Calculated properties

Q: What does SCAN give for sphalerite-type CdTe ([001] axis strained uniaxially by -1%)?
A: The total energy per atom referenced to zero strain is 0.323 meV/atom and the σ (uniaxial, tension positive) is -0.246 GPa.

Task: estimate the LDA result for ordered BeZnS1.5Se0.5 [P3m1] (remark: doubtful: it includes the strain energy of another functional's geometry).
Answer: formation enthalpy -0.93 eV per atom

Task: estimate the PBEsol result for an isolated sheet of Bi3SbTe6 (in-plane strain: +3%, biaxial).
Answer: total energy per atom referenced to zero strain 11.90 meV/atom and average in-plane stress (tensile positive) 1.938 N/m

Task: estimate the SevenNet-l3i5+D3(BJ) (machine-learned potential) result for Ag7LiO4 [C2/m] (remark: doubtful: it relaxed to a cell whose proportions differ from the given one's by over 8%).
Answer: formation enthalpy -0.24 eV per atom

Q: What does PBE give for ScInN2 [P4/mmm]?
A: The formation enthalpy is -0.92 eV per atom.

Q: What does PET-OMAD-S (machine-learned potential) give for SnSi5 [P3m1]?
A: The formation enthalpy is 0.10 eV per atom.

Q: What does PBEsol give for Ga2InScO6 [R3] ([1-100] axis strained uniaxially by -3.6%) (remark: doubtful)?
A: The directional harmonic mean hole mass ⟨1/m_h*⟩⁻¹ is 1.415 m_e.

Q: What does r2SCAN give for Na3F2Cl [C2/m]?
A: The formation enthalpy is -2.59 eV per atom.